First-principles data

When the (0001) surface of Ir3Rh in P63/mmc (6.6 Å film) is calculated with HSEsol, the calculated band gap is 0.0 eV.